Simulation summary

| Crystal | Space group | System | Theory | Remark | Result |
|---|---|---|---|---|---|
| CsV3O6(SeO3)2 | P63 | (10-10) surface, ending in O over half a plane of O, half a plane of O and CsVSe, from the bulk band edges | HSE | - | electron affinity (EA) 4.73 eV |
| Zr3Co (001) surface | Cmcm | terminated by Zr over ZrCo | r²SCAN | - | magnetic moment within the atomic spheres of the uppermost Co atoms 0.09 μB |
| Nb3VS6 (0001) surface | P6_322 | terminated by 3 S over 3 Nb | r²SCAN | - | electron work function 6.19 eV |
| CuTiPSe5 | P-1 | magnesium dopant on a copper site, Wyckoff 2i, x = 0.04, y = 0.35, z = 0.37, growth conditions giving the defect its lowest formation energy | r2SCAN+rVV10 with HSE06 band edges | - | E_f(q = +1, E_F = E_VBM) 0.80 eV; E_f(q = 0, E_F = E_VBM) 1.24 eV; E_f(q = -1, E_F = E_VBM) 2.92 eV |
| CaAgAu2Ga2 | P-3m1 | (01-12) surface, ending in Au over Ga | r²SCAN | - | electron work function 3.61 eV |
| Sr4Bi2O9 | P2_1/c | bismuth vacancy, 2b site (0.5, 0, 0), in equilibrium with the compound's decomposition products | r2SCAN with HSE06 band edges | further charges may be stable | E_f(q = -3, E_F = E_VBM) 10.25 eV; E_f(q = -5, E_F = E_VBM) 14.47 eV |
| TlPrMo2O8 (112) surface | P4/nnc | terminated by O over O and O | r²SCAN | - | surface formation energy 0.44 J/m^2 |
| SrCuTeF | P4/nmm | tellurium-on-fluorine antisite defect, at the allowed chemical potentials that minimize its formation energy | r2SCAN with HSE06 band edges | - | defect formation energy E^f for a mid-gap Fermi level 3.05 eV |
| BaSi7N10 | Pc | potassium dopant on a barium site | r2SCAN with HSE06 band edges | further charges may be stable | number of unpaired electrons per defect of charge 0 1; number of unpaired electrons per defect of charge -1 0.00 |
| PbBiVO5 (001) surface | C2/m | terminated by O over V, from the bulk band edges | HSE | - | VBM depth below vacuum 8.11 eV |
| GaAl3N4 | P-43m | Al vacancy, in the growth that favours it most | r2SCAN with HSE06 band edges | - | E_f(q = +3, E_F = E_VBM) 4.59 eV; E_f(q = -2, E_F = E_VBM) 12.17 eV; E_f(q = -3, E_F = E_VBM) 15.69 eV |
| MgZn3Se4 | P-43m | zinc-on-selenium antisite defect | DD-RSH-CAM | - | emission bandwidth at 300 K for hole capture by a center of charge +1 0.46 eV |
| CaCuP2O7 | P21/c | (100) surface, ending in Ca over O, from the bulk band edges | HSE | - | electron affinity (EA) 2.39 eV |
| Cd3ZnTe4 | I-42m | iron dopant on a zinc site | r2SCAN+rVV10 with HSE06 band edges | - | ZPL (e⁻ capture at q = +1) 1.26 eV; Franck–Condon shift for electron capture at charge +1 0.14 eV; free-to-bound emission peak (radiative electron capture, initial q = +1) 1.12 eV; 300 K emission peak width (FWHM) for capture of a CBM electron by the +1 charge state 0.20 eV |
| Ca2SnO4 | Pbam | interstitial hydrogen, at the allowed chemical potentials that minimize its formation energy | r2SCAN with HSE06 band edges | - | E_f(q = +1, E_F = E_VBM) -1.69 eV; E_f(q = -1, E_F = E_VBM) 5.53 eV |
| RuSb (101) surface | Pnma | terminated by Sb over Ru2Sb | r²SCAN | - | electron work function 4.69 eV |
| BiSb3Te6 | R-3m | migration of the tellurium vacancy, ion charge: -2, path: the easiest | HSE06 on a learned potential's paths | - | diffusion energy barrier 0.93 eV |
| NiSn(SO4)2 | C2/m | (001) surface, ending in half a plane of Sn over O | r2SCAN+U | - | magnetic moment within the atomic spheres of the uppermost Ni atoms 1.73 μB |
| orthorhombic BiTaO4 | - | tantalum-on-bismuth antisite defect, at the allowed chemical potentials that minimize its formation energy | r2SCAN with HSE06 band edges | - | defect formation energy E^f for a mid-gap Fermi level 1.18 eV |
| Tb3Pd7P4 (001) surface | C2/m | terminated by a half layer of Pd over Pd and Tb | r²SCAN | - | scalar surface stress ½ Tr f (positive if tensile) 0.2 N/m |
| monoclinic BaSi2O5 | - | arsenic dopant on a silicon site, 8f (0.07, 0.11, 0.77) | r2SCAN with HSE06 band edges | further charges may be stable | emission bandwidth at 300 K for hole capture by a center of charge -1 0.78 eV |
| Ti6Ga2O (111) surface | Fm-3m | terminated by a half layer of O over Ti3Ga, from the bulk band edges | r²SCAN | - | VBM depth below vacuum 4.50 eV |
| monoclinic ZrO2 | - | interstitial hydrogen neighboring a chlorine dopant on an oxygen site | r²SCAN | - | ε(+4/+2) − E_v -0.34 eV; ε(+2/0) − E_v 3.04 eV; ε(0/-1) − E_v 4.11 eV |
| C3H4KN3OS3 (101) surface | P-1 | terminated by KH over 2 O, S, H and KC6H6N5S2 | r2SCAN+rVV10 | - | scalar surface stress ½ Tr f (positive if tensile) 0.0 N/m |